{"formula": "rutile tin dioxide", "case": "+1.6% biaxial strain in the (001) plane, other dimensions held", "xc": "GGA-PBE", "harmonic mean of the directional hole effective masses [m0]": 1.311, "ΔE vs. the undeformed cell [meV atom⁻¹]": 6.584, "mean in-plane stress σ∥ (positive = tensile) [GPa]": 5.009}
{"formula": "Hf₂Nb₂CN₃", "sg": "Pm, No. 6", "xc": "SCAN", "calculated energy gap [eV]": 0.00}